| crystal | space group | method | result |
|---|---|---|---|
| In3GaAl2Sb6 | P-4m2 | GGA-PBE | lattice constant a 4.546 Å; lattice constant c 19.29 Å |
| Cd1 Mg3 O6 Zn2 | Cm | MACE-MPA-0 (machine-learned potential) | transverse speed of sound in a polycrystal 3.587 km/s; elastic Debye temperature 543.6 K |